{"formula": "ScIn4N5", "sg": "I4/m", "case": "(100) surface, 7.3 Å film", "xc": "r2SCAN", "remark": "doubtful: the cells may differ in a second way, such as a distortion that only some of them made, so their differences needn't come from the stated change", "specific surface energy [J m⁻²]": 1.06}
{"formula": "Sr₂ZnAl₃", "sg": "Cm", "case": "(0 1 0)-oriented surface, 11.7-Å-thick slab", "xc": "r2SCAN", "specific surface energy [J m⁻²]": 0.91}
{"formula": "NiTe5", "sg": "P2/m", "xc": "r²SCAN+rVV10", "near-Fermi-level density of states (DOS, window half-width ≈ 0.4 eV) [states/eV per atom]": 0.436}
{"formula": "InGa₅PAs₅", "sg": "Cm", "xc": "PET-OMat-S (machine-learned potential)", "bulk modulus B [GPa]": 58}
{"formula": "SrMg₂PtGa", "sg": "I4mm", "case": "(1 0 0)-oriented surface, 6.6-Å-thick slab", "xc": "HSE06", "remark": "doubtful: it includes the strain energy of another functional's geometry", "specific surface energy [J m⁻²]": 0.87}
{"formula": "RhAgTe4", "sg": "P2/m", "xc": "r²SCAN+SOC", "near-Fermi-level density of states (DOS, window half-width ≈ 0.2 eV) [states/eV per atom]": 0.340}
{"formula": "AgBC4N4", "sg": "P-43m", "case": "Cu substituting for B, 1 in 4", "xc": "r2SCAN", "energy of substitution [eV]": 3.75}
{"formula": "MnFeCo2Ni6", "sg": "P21/m", "xc": "r2SCAN", "ρ_calc [g/cm3]": 8.762, "avg. NN distance rNN [Å]": 2.456, "a [Å]": 7.918, "b-axis lattice constant [Å]": 3.504, "cell parameter along the c axis [Å]": 7.935, "conventional-cell β [°]": 90.30}
{"formula": "Cu2ZnSiS2Te2", "sg": "C2", "case": "Se substituting for S, 1 in 8", "xc": "HSE06", "remark": "doubtful: it includes the strain energy of another functional's geometry", "energy of substitution [eV]": 0.23}
{"formula": "Hf₂Zr₂C₃O", "sg": "R-3m", "case": "S-on-O substitution (SO), 1 in every 4 substituted", "xc": "optB88-vdW", "near-Fermi-level density of states (DOS, window half-width ≈ 0.4 eV) [states/eV per atom]": 0.308}
{"formula": "ScAu₂AgGa₂", "sg": "P-3m1", "case": "(11-20)-oriented surface, 6.7-Å-thick slab", "xc": "HSE06", "vacuum work function [eV]": 4.58}
{"formula": "Ta₃Mo", "sg": "P2₁/m", "case": "(0 1 0)-oriented surface, 6.9-Å-thick slab", "xc": "r²SCAN+D3(BJ)+SOC", "near-Fermi-level density of states (DOS, window half-width ≈ 0.2 eV) [states/eV per atom]": 0.977}